Within rVV10, Al2PtSr (space group R-3m, #166) (remark: doubtful: it includes the strain energy of another functional's geometry) is found to have a formation energy of -0.70 eV per atom. Within r2SCAN+D3(BJ), ZnCdOS (space group Cc) is found to have a formation energy of -1.14 eV per atom. Br2Fr2IK (space group C2/m, #12) was studied in DFT (PBEsol), where its formation energy equals -1.74 eV per atom. Cd5S2Se3 (space group R-3m, #166) was studied in DFT-LDA, where its formation energy equals -0.50 eV per atom. Within r2SCAN meta-GGA, Hg4SSeTe2 (space group P3m1) is found to have a formation energy of -0.19 eV per atom. N2NbTiZr2 (space group Amm2, #38) was studied in r2SCAN meta-GGA, where its formation energy equals -1.30 eV per atom. AsIn3S2Se4 (space group Cm, #8) was studied in r2SCAN+SOC (remark: doubtful: it includes the strain energy of another functional's geometry), where its formation energy equals -0.55 eV per atom. half-Heusler GeHfPt was studied in DFT (PBEsol), where its formation energy equals -1.00 eV per atom. Within vdW-DF-cx, Al3Sr2Zn (space group Cm, #8) (remark: doubtful: it includes the strain energy of another functional's geometry) is found to have a formation energy of -0.33 eV per atom. Within r2SCAN meta-GGA, Sc2LaBiO6 (space group Cc) is found to have a formation energy of -3.18 eV per atom. Within DFT-LDA, Pb4S3Se3Te2 (space group P3m1, #156) (remark: doubtful: it includes the strain energy of another functional's geometry) is found to have a formation energy of -0.07 eV per atom. Within HSE06 hybrid DFT, Cr4MoSc (space group F-43m, #216) is found to have a formation energy of 0.82 eV per atom. N2Sc3 (space group R-3m, #166) was studied in SCAN (remark: doubtful: it includes the strain energy of another functional's geometry), where its formation energy equals -1.76 eV per atom. NbPd4Ti (space group Pmmm, #47) was studied in r2SCAN meta-GGA, where its formation energy equals -0.54 eV per atom. AlFeO2Sr6 (space group Fm-3m, #225) was studied in DFT (PBEsol) (remark: doubtful), where its formation energy equals -0.91 eV per atom. Within HSE06 hybrid DFT, BaNiO4Sr2 (space group C2/c, #15) is found to have a formation energy of -2.31 eV per atom. Cd6S5Se (space group R3m) was studied in rev-vdW-DF2 (remark: doubtful: it includes the strain energy of another functional's geometry), where its formation energy equals -0.72 eV per atom. B6Sc2W (space group P6/mmm, #191) was studied in r2SCAN meta-GGA, where its formation energy equals -0.81 eV per atom. Within HSE06 hybrid DFT, NiGe (space group P4/nmm) is found to have a formation energy of -0.24 eV per atom. Si4Ge3Sn (space group Cm) was studied in revTPSS (remark: doubtful: it includes the strain energy of another functional's geometry), where its formation energy equals 0.14 eV per atom. Within optB86b-vdW, AlGa4P5 (space group I-4, #82) (remark: doubtful: it includes the strain energy of another functional's geometry) is found to have a formation energy of -0.46 eV per atom. Within DFT (PBEsol), Ni5Pb (space group R32) is found to have a formation energy of 0.17 eV per atom. BaEu4La (space group P4/mmm) was studied in SevenNet-l3i5 (machine-learned potential), where its formation energy equals 0.03 eV per atom. O2SrZn (space group Cmcm, #63) was studied in rev-vdW-DF2 (remark: doubtful: it includes the strain energy of another functional's geometry), where its formation energy equals -2.29 eV per atom.